First-principles data

[HSE06] AlSiSe (R-3m): calculated Eg = 1.76 eV
[r2SCAN+U] sillenite Bi25FeO40 (P23): calculated Eg = 1.30 eV
[r2SCAN+U] CoSc2ZrO6 (Ibca): total magnetic moment per atom = 0.00 μ_B/atom
[r²SCAN] BaCu (P6_3/mmc): formation enthalpy = -0.04 eV atom⁻¹
[r²SCAN] GaCr2TiN2 (P6_3/mmc): B0 = 186 GPa
[r2SCAN+rVV10] PdGeAs2 (Pna2_1): atomic volume = 18.9 A^3/atom
[r²SCAN] Fe3CoB3 (Pnma): density = 7.17 g/cc, formation energy with respect to competing phases = 52 meV/atom, energy of cohesion = 5.54 eV atom⁻¹, total DOS at the Fermi energy = 0.36 per eV per atom
[r²SCAN] silver tantalate (R-3c): density = 9.23 g/cc, formation energy with respect to competing phases = -1 meV/atom, energy of cohesion = 6.10 eV atom⁻¹; vs lab value: AgTaO3 (perovskite type): density 9.244 g/cm³ (X-ray cell volume)
[spin-polarised G₀W₀@r2SCAN] Ba2CrMn2P2O2 (I4/mmm), start: r²SCAN: r²SCAN-based G₀W₀ offset of the lowest unoccupied d level above the conduction band edge = 0.00 eV
[r²SCAN] SrMgFe2 (Cmcm): formation enthalpy = 0.19 eV atom⁻¹
[HSE06] Mg3VO4 (P2/m): HSE06 Young's modulus = 302 GPa, shear modulus (HSE06) = 125 GPa, B (HSE06) = 172 GPa, specific modulus of elasticity = 73.2 GPa cm³/g
[r²SCAN] HfW4C5(20-21) slab (P6_3/mmc): surface energy per unit area = 3.38 J/m2
[PBEsol] MnTiN (P4/mmm): density = 6.54 g/cc, formation energy with respect to competing phases = 65 meV/atom, total DOS at the Fermi energy = 0.52 per eV per atom
[r2SCAN+rVV10] AgSbSe(001) slab (P2_1/c): valence band maximum below the vacuum level = 4.78 eV
[r²SCAN] Rh2InSb (Pmn2_1): B0 = 120 GPa
[r2SCAN+rVV10] ScSb3Te6 (P21/m): density = 6.01 g/cc, formation energy with respect to competing phases = 7 meV/atom, energy of cohesion = 3.21 eV atom⁻¹